DFT results

Within vdW-DF, BaCa₂Cu₂Ga₂ (R-3m) (remark: doubtful: it relaxed to a cell whose proportions differ from the given one's by over 8%) is found to have a formation energy of -0.34 eV/atom. Within GGA-PBEsol, Li₂MgGeS₄ (I-4) is found to have a formation energy of -1.05 eV/atom. Within HSE, Be₂Zn₃S₃Te₂ (R3m) is found to have a formation energy of -0.69 eV/atom. Ba₂Pd₂SeS₃ (Ima2) was studied in r²SCAN, where its formation energy equals -1.43 eV/atom. Within BEEF-vdW, Sn₂GeC (I-42d) is found to have a formation energy of 0.52 eV/atom. SrCuBi (P4/nmm) was studied in GGA-PBEsol, where its formation energy equals -0.49 eV/atom. Within GGA-PBEsol, Fe3Co4Ga (P4/mmm) is found to have a formation energy of -0.12 eV/atom. Within r2SCAN+rVV10, Mo₄TeS₇ (R3m) is found to have a formation energy of -0.95 eV/atom. Within MACE-MPA-0+D3(BJ) (machine-learned potential), Ca₂SiSe₄ (P2₁/m) is found to have a formation energy of -1.37 eV/atom. Within rev-vdW-DF2, Ni₂TeSe₃ (C2/m) is found to have a formation energy of -0.29 eV/atom. Within LDA, RbKNaP (P6₃mc) is found to have a formation energy of -0.38 eV/atom. Within GGA-PBEsol, Sb₂AsBi (I-42d) is found to have a formation energy of 0.12 eV/atom. Within LDA, MoSeTe (P1) (remark: doubtful: it includes the strain energy of another functional's geometry) is found to have a formation energy of -0.42 eV/atom. Sn3MoSe2Te6 (P3m1) was studied in SevenNet-0 (machine-learned potential) (remark: doubtful: it includes the strain energy of another functional's geometry), where its formation energy equals -0.13 eV/atom. Within PET-OMAD-S (machine-learned potential), NaGeSb (P6₃mc) is found to have a formation energy of -0.19 eV/atom. CaMnZnF₆ (P312) was studied in HSE, where its formation energy equals -3.15 eV/atom. CI₂OS (P2₁/c) was studied in r2SCAN+D3(BJ), where its formation energy equals -0.36 eV/atom. Mg₂Lu₃In (Cmmm) was studied in r²SCAN, where its formation energy equals -0.25 eV/atom. Within r²SCAN, HfTi₄N (C2/c) is found to have a formation energy of -0.71 eV/atom. GaBPAs (R3m) was studied in HSE, where its formation energy equals -0.19 eV/atom. Within SCAN, WC (P6₃/mmc) is found to have a formation energy of 0.14 eV/atom. In experiments on WC (P-6m2), the formation enthalpy is -38 kJ/mol (298 K). Na2BrI (Imma) was studied in GGA-PBEsol, where its formation energy equals -1.53 eV/atom. Within HSE06+D3(BJ), C₄Te₆ (P2₁/c) (remark: doubtful: it includes the strain energy of another functional's geometry) is found to have a formation energy of 0.94 eV/atom. Within AM05, MgZn₅Se₂Te₄ (P3m1) is found to have a formation energy of -0.52 eV/atom. Within GGA-PBEsol, FeCo₅Al₂ (I4/mmm) is found to have a formation energy of -0.25 eV/atom. Within MACE-MPA-0 (machine-learned potential), Lu4ZrSn3O14 (R-3m) is found to have a formation energy of -2.96 eV/atom. Within GGA-PBEsol, Y3GeC (Pm-3m) is found to have a formation energy of -0.61 eV/atom. Within r2SCAN-L, PtCu₂Te₆ (P-31m) (remark: doubtful: it includes the strain energy of another functional's geometry) is found to have a formation energy of -0.12 eV/atom. In₄NAsSb₂ (P3m1) was studied in GGA-PBEsol, where its formation energy equals 0.15 eV/atom. YIn2Ga2Sb5 (Immm) was studied in MACE-MPA-0 (machine-learned potential), where its formation energy equals -0.12 eV/atom. Rb2CuNiCl6 (P-3m1) was studied in GGA-PBEsol (remark: doubtful), where its formation energy equals -1.19 eV/atom. Ga₄Al₂As₃Sb₃ (P3m1) was studied in PBEsol+D3(BJ) (remark: doubtful: it includes the strain energy of another functional's geometry), where its formation energy equals -0.15 eV/atom.